At the DFT-r2SCAN level, the (010) surface of CsZr4In2Ga2 (space group Cmmm) shows a work function of 1.92 eV. According to DFT-r2SCAN, Hf2In(10-12) surface (space group P63/mmc, #194) has a work function of 3.97 eV. According to DFT-r2SCAN, Ba2Ag6As5(116) surface (space group I4/mmm, #139) has a work function of 3.89 eV. At the DFT-r2SCAN level, SrRhGe3(111) surface (space group Cmmm, #65) shows a work function of 3.70 eV. At the r2SCAN+rVV10 level, Co2SnAs(011) surface (space group P21/c, #14) shows a work function of 4.77 eV. According to DFT-r2SCAN, MnFe4Ga(1-11) surface (space group P-1, #2) has a work function of 4.06 eV. At the DFT (LDA) level, the (011) surface of Ni5Be4Si2 (space group Immm) (no spin) shows a work function of 4.81 eV. According to r2SCAN+rVV10, Pd4Pt5Bi(116) surface (space group I4/mmm, #139) has a work function of 4.97 eV. At the DFT-PBEsol level, HfZn(111) surface (space group Cmcm, #63) shows a work function of 4.25 eV. According to DFT-r2SCAN, YPdIn2(170) surface (space group Cmcm, #63) has a work function of 3.60 eV. At the DFT-r2SCAN level, the (110) surface of IrPt3Si2 (space group I-42d) shows a work function of 5.11 eV. According to DFT-r2SCAN, Ta2Mo16H3Te24(001) surface (space group P-1, #2) has a work function of 5.02 eV.